r2SCAN+rVV10 predicts that Ga substituting for Sb (GaSb) in BiSbTe3 (space group P2/m) (ordered alloy) has a dNN(Ga–Te) at q = 0 of 2.67 Å and a Ga displacement from the ideal lattice site, charge state 0 of 0.64 Å.